Simulation summary

According to r2SCAN+rVV10, the cesium tantalum sulfide Cs3TaS4 (No. 217) has a magnetic moment of 0.00 Bohr magnetons per atom.
According to r2SCAN, of the electrons alone, at long wavelengths, Cs2ZrS2Cl2 (No. 139) has a refractive index of 2.188 and a birefringence δ of 0.635.
At the r2SCAN level, SrCd5 intermetallic (No. 191) shows a mass density of 7.18 g cm⁻³, an energy relative to competing phases of 7 meV atom⁻¹, a cohesive energy E_c of 1.44 eV atom⁻¹ and a total density of states (TDOS) at E_F of 0.35 per eV per atom.
At the PBEsol level, ScCuAs2 (P4/nmm) shows a mass density of 6.57 g cm⁻³ and a total density of states (TDOS) at E_F of 0.27 per eV per atom.